Calculated properties

Within GGA-PBE, tetragonal Pt$_{2}$In$_{6}$Te [I4/mmm] is found to have a magnetic moment of 0.00 μB/atom.

Within r²SCAN, tetragonal CaNiAs [I4$_{1}$md] is found to have a density of 5.06 g/cm³, an energy above competing phases of 6 meV/atom, a cohesive energy of 4.10 eV/atom and a states at Fermi level of 0.47 per eV per atom.

orthorhombic Cs$_{3}$NaSe$_{2}$ [Cmcm] was studied in r²SCAN, where its density equals 3.53 g/cm³, its energy above competing phases equals 102 meV/atom and its cohesive energy equals 2.57 eV/atom.

Within HSE, monoclinic Na$_{3}$SbO$_{4}$ [P2/c] is found to have a calculated least direct gap of 4.21 eV.

cubic perovskite SrPdH$_{3}$ was studied in r²SCAN, where its magnetic moment equals 0.00 μB/atom.

tetragonal CuBe$_{2}$BS$_{4}$ [I$\bar{4}$2m] was studied in r²SCAN, where its formation energy equals -0.83 eV/atom.

AcCl3 [P63/m] (gap: HSE06, wavelength: 589, thickness: 500) was studied in r²SCAN+rVV10, where its calculated Kane energy of the transition across the least direct gap equals 0.00 eV.

Within r²SCAN, CdGeO3 [R-3c] is found to have a magnetic moment of 0.00 μB/atom.

Within r²SCAN+rVV10, rhombohedral LiGeBr$_{3}$ [R3c] is found to have a density of 3.84 g/cm³, an energy above competing phases of 17 meV/atom and a cohesive energy of 3.04 eV/atom.

Within r²SCAN, cubic Nb$_{3}$TcH$_{8}$ [Pm$\bar{3}$m] is found to have a volume of 7.5 Å³/atom.

Within r²SCAN, cubic NaPd$_{7}$H$_{2}$ [Fm$\bar{3}$m] (remark: the magnetic order is undecided) is found to have a magnetic moment of 0.06 μB/atom.

Within r²SCAN+rVV10, monoclinic BaAg$_{4}$Te$_{3}$ [Cm] is found to have a density of 7.03 g/cm³ and a cohesive energy of 3.37 eV/atom.

Within r²SCAN, RbReO4 [I-42m] is found to have a density of 4.29 g/cm³ and an energy above competing phases of 43 meV/atom. As measured, RbReO4 (H0_4, I41/a) has a density of 4.99 g/cm³.

Ba2YTiO5(OH) [Cm] was studied in r²SCAN, where its density equals 5.60 g/cm³, its energy above competing phases equals 46 meV/atom and its cohesive energy equals 6.03 eV/atom.

Within r²SCAN, from the Fermi surface, tetragonal Y$_{2}$Pd$_{6}$B [P4/mmm] is found to have a mean plasma frequency of 3.05 eV.

ZrSiPo [P4/nmm] was studied in GGA-PBEsol, where its ratio of the highest to the lowest resistivity by direction equals 7.42, its phonon-limited resistivity at 300 K along the best direction equals 17.24 μΩ cm, its resistivity at 300 K of a square wire 8 nm wide equals 39.1 μΩ cm, its Drude lifetime of the electrons at 300 K equals 19.1 fs, its plasma energy in PBEsol equals 3.25 eV and its phonon-limited resistivity at 77 K by Ziman's formula equals 2.95 μΩ cm.

cubic CaN$_{2}$ [Pa$\bar{3}$] was studied in r²SCAN, where its calculated least direct gap equals 1.30 eV.

triclinic Sc$_{8}$O$_{11}$ [P$\bar{1}$] was studied in r²SCAN (remark: without LO-TO splitting), where its highest zone-center phonon equals 661 cm-1.

Within r²SCAN+rVV10, Tl3PO4 [P63] is found to have a density of 7.90 g/cm³, an energy above competing phases of -184 meV/atom and a cohesive energy of 4.45 eV/atom.

B3 MgSe was studied in r²SCAN, where its electronic permittivity equals 4.24. Experiment gives MgSe (rock-salt, Fm-3m) an electronic permittivity of 5.95.

Within HSE, monoclinic KSbS$_{2}$ [C2/c] is found to have a formation energy of -0.80 eV/atom.

PbFCl-type SrIF was studied in r²SCAN, where its volume equals 27.7 Å³/atom.

tetragonal Sr$_{2}$CaMgSn$_{2}$ [P$\bar{4}$m2] (temperature: 600, doping: 20) was studied in scattering in proportion to the density of states in r²SCAN with spin-orbit coupling, where its Seebeck coefficient with 10²⁰ electrons per cm³ at 600 K, with scattering in proportion to the density of states equals -174 μV/K and its Seebeck coefficient with 10²⁰ holes per cm³ at 600 K, with scattering in proportion to the density of states equals 84 μV/K.

Within r²SCAN, orthorhombic Li$_{2}$LaPd [Cmcm] is found to have a magnetic moment of 0.00 μB/atom.

Sr2RhSbO6 [R-3] was studied in r²SCAN, where its formation energy equals -2.13 eV/atom.

rhombohedral KHfS$_{2}$ [R$\bar{3}$m] was studied in r²SCAN+rVV10, where its least plasma energy over polarisations equals 1.25 eV, its share of sunlight that a flat surface absorbs equals 58 %, its plasmonic quality −ε1/ε2 at 633 nm equals 0.00 and its reflectance at 633 nm equals 12 %.

tetragonal Li$_{7}$Ag$_{2}$As$_{3}$ [I$\bar{4}$m2] was studied in HSE, where its formation energy equals -0.61 eV/atom.

Within Boltzmann transport with scattering in proportion to the density of states (r²SCAN's bands fitted to HSE06's, with spin-orbit coupling), orthorhombic Li$_{2}$MgH$_{4}$ [Pbam] is found to have a Seebeck coefficient with 10²¹ electrons per cm³ at 600 K, with scattering in proportion to the density of states of -3 μV/K and a Seebeck coefficient with 10²¹ holes per cm³ at 600 K, with scattering in proportion to the density of states of 16 μV/K.

Within r²SCAN+rVV10, tetragonal Cd$_{2}$TeSe [P$\bar{4}$m2] is found to have a volume of 31.4 Å³/atom.

3R-Nb$_{2}$CS$_{2}$ was studied in r²SCAN, where its width of the hyperbolic range of photon energy equals 0.00 eV, its chroma C* equals 5, its lightness L* equals 70, its redness a* equals 3, its yellowness b* equals 3 and its least plasma energy over polarisations equals 2.05 eV.

Within r²SCAN, monoclinic RbNa$_{5}$B$_{6}$O$_{12}$ [C2] (remark: without LO-TO splitting) is found to have a highest zone-center phonon of 1573 cm-1.

Within HSE, cubic ThTe$_{2}$ [Fm$\bar{3}$m] (remark: without LO-TO splitting) is found to have a highest zone-center phonon of 115 cm-1.